HSE run on InBiS4 in P2/c (remark: without LO-TO splitting) finished: highest zone-center phonon frequency = 485 cm-1
GGA-PBEsol run on CaMgTe2 in R-3m finished: static dielectric constant = 15.9